With HSE06 on r2SCAN geometries, we obtain for the 12 Zn atoms in amorphous indium gallium zinc oxide with an atomic ratio of In:Ga:Zn = 1:4:1 (non-defective cell, melt-quench realization 3) (remark: such values missed their lab check; a learned potential made the glass) a mean size of the quadrupole coupling C_Q of ⁶⁷Zn (over all) of 23.5 MHz, a mean size of the quadrupole coupling C_Q of ⁶⁷Zn (over the 9 bonded to 4 O) of 24.4 MHz and a mean size of the quadrupole coupling C_Q of ⁶⁷Zn (over the 3 bonded to 5 O) of 20.8 MHz.
Calculations on the 60 Zn atoms in amorphous Ga-Zn oxide (Ga:Zn = 1:5) (defect-free, quenched sample 7) with HSE06 on r2SCAN geometries (remark: such values missed their lab check; a learned potential made the glass) yield a mean size of the quadrupole coupling C_Q of ⁶⁷Zn (over all) of 22.5 MHz, a mean size of the quadrupole coupling C_Q of ⁶⁷Zn (over the 53 bonded to 4 O) of 21.5 MHz and a mean size of the quadrupole coupling C_Q of ⁶⁷Zn (over the 5 bonded to 5 O) of 21.5 MHz.
With HSE06 on r2SCAN geometries, we obtain for the 36 Zn atoms in amorphous oxide of Ga and Zn in the atomic ratio 1:1 (non-defective cell, melt-quench realization 4) (remark: such values missed their lab check; a learned potential made the glass) a mean size of the quadrupole coupling C_Q of ⁶⁷Zn (over all) of 22.0 MHz, a mean size of the quadrupole coupling C_Q of ⁶⁷Zn (over the 27 bonded to 4 O) of 22.6 MHz and a mean size of the quadrupole coupling C_Q of ⁶⁷Zn (over the 8 bonded to 5 O) of 20.6 MHz.
With DFT-r2SCAN, we obtain for the 48 Zn atoms in amorphous In-Ga-Zn oxide (In:Ga:Zn = 1:1:4) (defect-free, quenched sample 5) (remark: such values missed their lab check; a learned potential made the glass) a mean size of the quadrupole coupling C_Q of ⁶⁷Zn (over all) of 22.3 MHz, a mean size of the quadrupole coupling C_Q of ⁶⁷Zn (over the 39 bonded to 4 O) of 21.5 MHz and a mean size of the quadrupole coupling C_Q of ⁶⁷Zn (over the 8 bonded to 5 O) of 21.6 MHz.